First-principles data

Ni4Sn3Sb [C2/c]
functional: optPBE-vdW
density of states within about 0.4 eV of the Fermi level: 0.479 states/eV per atom

triclinic CuWO4 [P-1], +1.2% biaxial strain parallel to (001)
functional: MS-PBEl
density of states within about 0.4 eV of the Fermi level: 0.349 states/eV per atom

Ag3TeSe4 [Cmmm], uniaxially strained by -0.5% along [001]
functional: r2SCAN meta-GGA
remark: doubtful
density of states within about 0.4 eV of the Fermi level: 0.440 states/eV per atom

Y5Ti3N8 [I4/mmm], C2/m order with 58% unlike pairs
functional: HSE06 hybrid DFT
density of states within about 0.4 eV of the Fermi level: 0.216 states/eV per atom

BaTa3O8 [C2/m]
functional: DFT-LDA
density of states within about 0.4 eV of the Fermi level: 0.389 states/eV per atom

Pd3TaTeSe7 [Pm], uniaxially strained by +1.2% along [001]
functional: r2SCAN+D3(BJ)
density of states within about 0.4 eV of the Fermi level: 0.364 states/eV per atom

Mo3VS3Se5 [P3m1]
functional: GAM
density of states within about 0.4 eV of the Fermi level: 0.253 states/eV per atom
spin polarisation near the Fermi level: -19.98 %
largest spin moment on one atom: 1.029 μB

W3MoGe2Si6 [Pm], uniaxially strained by +2% along [010]
functional: rSCAN
density of states within about 0.4 eV of the Fermi level: 0.127 states/eV per atom

Cu3ZnAl2 [Imma], -3.6% biaxial strain parallel to (001)
functional: WC
density of states within about 0.4 eV of the Fermi level: 0.184 states/eV per atom

W2VSnS8 [Imm2]
functional: rev-vdW-DF2
density of states within about 0.4 eV of the Fermi level: 0.282 states/eV per atom
spin polarisation near the Fermi level: 18.43 %
largest spin moment on one atom: 0.960 μB

MoW5Ir4Ni2 [Cm], +2.4% biaxial strain parallel to (001)
functional: SOGGA
density of states within about 0.4 eV of the Fermi level: 0.782 states/eV per atom

ZrTa5B6 [C2/m], +2% biaxial strain in the (001) plane
functional: DFT-LDA
density of states within about 0.4 eV of the Fermi level: 0.217 states/eV per atom

IrCo2AgAl4 [C2]
functional: HISS
density of states within about 0.4 eV of the Fermi level: 0.289 states/eV per atom

MnCo3Ga2 [P-3m1], uniaxially strained by +1.2% along [1-100]
functional: r2SCAN meta-GGA
density of states within about 0.4 eV of the Fermi level: 0.613 states/eV per atom
largest spin moment on one atom: 3.270 μB
energy relative to the unstrained cell: 1.085 meV/atom
uniaxial stress, positive in tension: 2.623 GPa

MnTl12 [Im-3]
functional: r2SCAN meta-GGA
density of states within about 0.4 eV of the Fermi level: 0.517 states/eV per atom
spin polarisation near the Fermi level: -9.41 %
largest spin moment on one atom: 4.362 μB

TaNbW2Co8 [P3m1], uniaxially strained by -4.5% along [1-100]
functional: DFT (PBEsol)
density of states within about 0.4 eV of the Fermi level: 1.429 states/eV per atom
energy relative to the unstrained cell: 32.52 meV/atom
uniaxial stress, positive in tension: -19.21 GPa